Simulation summary

orthorhombic InPd4Sb3 (No. 44), (010) slab, 5.6 Å thick layer by r²SCAN => electron work function 4.77 eV
Z phase (TaCrN) by MACE-MPA-0 (machine-learned potential) => G_Hill 122.6 GPa, E_Hill 319.1 GPa, stiffness matrix element C11 502.0 GPa, stiffness matrix element C12 231.5 GPa, stiffness matrix element C13 168.1 GPa, stiffness matrix element C33 340.2 GPa
orthorhombic ZrNbFe2P2 (No. 31) by PBEsol+DMFT => highest long-lived on-site d-electron moment in the paramagnetic (PM) phase 0.223 μ_B, maximum short-time (τ = 0) d-shell moment 1.712 μ_B, quasiparticle mass enhancement 1.296
tetragonal ZrTa2C3 (No. 139), neutral zirconium vacancy defect, 30 atoms per supercell by GGA-PBEsol => D(E) averaged from about 0.4 eV below to about 0.4 eV above EF 0.271 states/eV per atom
orthorhombic Hg3STe2 (No. 44), (100) slab, 4.5 Å thick layer by LDA => computed minimum direct energy gap 1.473 eV
trigonal Mo2SSe2Te (No. 156), bismuth dopant on a tellurium site, 1 of 4 replaced by r2SCAN+rVV10 => lattice constant a 3.316 Å, c-axis lattice parameter 13.30 Å, avg. dopant–NN distance (3 neighbors) 2.893 Å, per-atom volume change ΔV/V0 0.135 %
Pt4Ni4Ga, slab cut parallel to the (100) plane, with a thickness of about 8 Å, orientation given in the ordered crystal's own axes by HSE => computed electronic band gap 0.00 eV
Ti4SiBi2, slab cut parallel to the (101) plane, thickness: approx. 9 Å, indexing: ordered cell, substitution: Zr for outermost Ti by HSEsol => computed electronic band gap 0.00 eV
Ta5Mo4Ni (P4/mmm), (110) surface, 9.0 Å film by HSE => computed electronic band gap 0.00 eV
cubic NbOsSb (No. 216), neutral osmium on the antimony site, 24-atom host supercell, chemical potentials taken from the elemental phases by SevenNet-0 (machine-learned potential) => formation energy 1.58 eV
tetragonal CaRuCuSi2 (No. 119), (100) slab, 9.9 Å thick layer by HSE03 (remark: doubtful: it includes the strain energy of another functional's geometry) => γ_surf 1.46 J/m2
wolframite-type MgMoO4 (P2/c), Si substituting for Mg, 12.5% Si by r²SCAN => total spin moment ms of the cell 2 μ_B, maximum local spin moment 0.426 μ_B